{"compound": "monoclinic Ge3Si11", "space_group": "Cm, monoclinic", "system": "substitutional Ga on the Ge site (site 2 of 3), 1 out of 6", "method": "DFT-r2SCAN", "lattice constant a [Å]": 27.76, "lattice constant b [Å]": 3.866, "lattice constant c [Å]": 5.502, "mean distance from the doped site to its 4 nearest neighbours [Å]": 2.406, "change in volume per atom [%]": 0.111}
{"compound": "NiAs-type CrSb", "system": "(11-20)-oriented surface, thickness t = 8.0 Å", "method": "DFT-PBE", "density of states within about 0.4 eV of the Fermi level [states/eV per atom]": 0.613, "spin polarisation near the Fermi level [%]": 43.72, "largest spin moment on one atom [μB]": 3.246}
{"compound": "monoclinic Pb4CdSTe4", "space_group": "Cm, monoclinic", "method": "DFT (LDA)", "calculated widest gap near the Fermi level [eV]": 0.313, "calculated gap between filled and empty levels [eV]": 0.313}
{"compound": "TaMo7N8", "space_group": "P3m1", "system": "neutral Mo vacancy (site 3 of 3), 32-atom cell, from the pure elements", "method": "revPBE", "remark": "doubtful: it includes the strain energy of another functional's geometry", "defect formation energy [eV]": 0.65}